DFT results

compound  space group  method  median energy of optical transitions [eV]
CuScS₂  P-4m2, #115  PBEsol  3.651
GaAlS₃  Cmc2₁, #36  r²SCAN+D3(BJ)  6.896